Computed values

We ran r²SCAN+rVV10 on a single Re adatom on Ir(100) and found that its shortest distance to an Ir atom at the transition state of the lowest-barrier hop is 2.29 Å, its transition-state height above the clean surface's topmost atom, for the lowest-barrier hop is 1.79 Å, its Bader charge at the saddle point of the lowest-barrier hop is 0.45 e and its magnitude of the Hirshfeld atomic spin population N↑ − N↓ of the adatom at the easiest hop's saddle point is 1.74 Bohr magnetons.